Computed values

[r²SCAN] Ta3O6N (Cm): calculated density = 7.89 g/cm3, E_hull (compound itself excluded from the hull) = 9 meV/atom, cohesive energy (E_coh) = 7.38 eV/atom
[r2SCAN+U] Sr15Co8SnNb8O48 (C2): calculated density = 6.03 g/cm3, E_hull (compound itself excluded from the hull) = 47 meV/atom
[r²SCAN] Ti2Mo2C3 (R-3m): calculated density = 6.93 g/cm3, E_hull (compound itself excluded from the hull) = 23 meV/atom, cohesive energy (E_coh) = 6.84 eV/atom, electronic DOS g(EF) = 0.46 per eV per atom
[r²SCAN] alpha-TiO: calculated density = 4.95 g/cm3, E_hull (compound itself excluded from the hull) = 55 meV/atom, cohesive energy (E_coh) = 6.51 eV/atom, electronic DOS g(EF) = 0.12 per eV per atom; vs measured: density = 4.93 g/cm³ (α, monoclinic, theoretical density); TiO (cubic, Fm-3m): cohesive energy = 6.42 eV per atom (atomization enthalpy at 298 K, thermochemical cycle)
[r2SCAN+rVV10] Mg2NiZn3 (R-3m): calculated density = 5.68 g/cm3, E_hull (compound itself excluded from the hull) = -40 meV/atom, cohesive energy (E_coh) = 2.51 eV/atom, electronic DOS g(EF) = 0.29 per eV per atom
[r2SCAN+rVV10] Lu3Ir (Pnma): calculated density = 12.34 g/cm3, E_hull (compound itself excluded from the hull) = -7 meV/atom, cohesive energy (E_coh) = 5.99 eV/atom, electronic DOS g(EF) = 0.65 per eV per atom
[r2SCAN+rVV10] CrB-type SrSi (Cmcm): calculated density = 3.51 g/cm3, E_hull (compound itself excluded from the hull) = -50 meV/atom, cohesive energy (E_coh) = 3.95 eV/atom, electronic DOS g(EF) = 0.29 per eV per atom; vs measured: density = 3.47 g/cm³ (CrB type (CaSi isotype), single crystal, X-ray density)
[r²SCAN] Rh2Cu3 (R-3m): calculated density = 10.48 g/cm3, E_hull (compound itself excluded from the hull) = 44 meV/atom, cohesive energy (E_coh) = 4.47 eV/atom, electronic DOS g(EF) = 0.82 per eV per atom
[r2SCANh] CrTi15S32 (R-3m): calculated density = 3.18 g/cm3, E_hull (compound itself excluded from the hull) = 32 meV/atom
[r²SCAN] ThTa2O7 (Cmcm): calculated density = 9.68 g/cm3, E_hull (compound itself excluded from the hull) = 107 meV/atom, cohesive energy (E_coh) = 7.51 eV/atom
[r²SCAN] Y4Sb3 (I-43d): calculated density = 6.10 g/cm3, E_hull (compound itself excluded from the hull) = 37 meV/atom, cohesive energy (E_coh) = 4.63 eV/atom, electronic DOS g(EF) = 0.57 per eV per atom
[HSE06] RaCd15O16 (Im-3m): calculated density = 8.26 g/cm3, E_hull (compound itself excluded from the hull) = 47 meV/atom
[r2SCAN+rVV10] Zn3Al2Se6 (R3): calculated density = 4.64 g/cm3, E_hull (compound itself excluded from the hull) = 22 meV/atom, cohesive energy (E_coh) = 3.51 eV/atom
[r2SCAN+U] calcite-type FeBO3: calculated density = 4.23 g/cm3, E_hull (compound itself excluded from the hull) = -20 meV/atom; vs measured: density = 4.28 g/cm³ (trigonal, 298 K, X-ray density)
[PBEsol] YZrSn (P4/nmm): calculated density = 6.54 g/cm3, E_hull (compound itself excluded from the hull) = -2 meV/atom, electronic DOS g(EF) = 0.90 per eV per atom
[r2SCAN+rVV10] As2Se2S (C2/m): calculated density = 4.76 g/cm3, E_hull (compound itself excluded from the hull) = 36 meV/atom, cohesive energy (E_coh) = 3.04 eV/atom
[r²SCAN] ZrGeTe (P4/nmm): calculated density = 6.76 g/cm3, E_hull (compound itself excluded from the hull) = -49 meV/atom, cohesive energy (E_coh) = 4.84 eV/atom, electronic DOS g(EF) = 0.22 per eV per atom; vs measured: density = 7.51 g/cm³ (tetragonal, directly measured, not X-ray)
[r²SCAN] Zr4Pt2N (Fd-3m): calculated density = 10.43 g/cm3, E_hull (compound itself excluded from the hull) = 1 meV/atom, cohesive energy (E_coh) = 6.86 eV/atom, electronic DOS g(EF) = 0.20 per eV per atom
[r2SCAN+rVV10] Zn2SnSiN4 (Pc): calculated density = 5.92 g/cm3, E_hull (compound itself excluded from the hull) = 11 meV/atom, cohesive energy (E_coh) = 4.43 eV/atom
[r2SCANh] ordered CaSn0.0625Ge0.9375O3 (P-1): calculated density = 5.23 g/cm3, E_hull (compound itself excluded from the hull) = 68 meV/atom
[r2SCAN+U] Gd3FeO6 (Cmc21): calculated density = 7.45 g/cm3, E_hull (compound itself excluded from the hull) = 9 meV/atom
[r²SCAN] Ca6Zn2O (P21/c): calculated density = 2.61 g/cm3, E_hull (compound itself excluded from the hull) = 64 meV/atom, cohesive energy (E_coh) = 2.80 eV/atom, electronic DOS g(EF) = 0.67 per eV per atom
[r²SCAN] Ti3PtN (R-3c): calculated density = 8.60 g/cm3, E_hull (compound itself excluded from the hull) = -47 meV/atom, cohesive energy (E_coh) = 6.25 eV/atom, electronic DOS g(EF) = 0.54 per eV per atom
[r²SCAN] Hf3PbC2 (P63/mmc): calculated density = 13.20 g/cm3, E_hull (compound itself excluded from the hull) = -17 meV/atom, cohesive energy (E_coh) = 7.06 eV/atom, electronic DOS g(EF) = 0.25 per eV per atom